DFT results

triclinic As1 Ge1 P1 Sn1 Zn1 in P1, +2% biaxial strain parallel to (001), zero out-of-plane strain by revTPSS (remark: doubtful: the gap is so narrow that the bands may be crossed or inverted) -> calculated smallest direct gap 0.256 eV
hexagonal Ag1 Cu1 O4 Y2 in P-6m2 by evGW0@r²SCAN -> calculated band gap 3.56 eV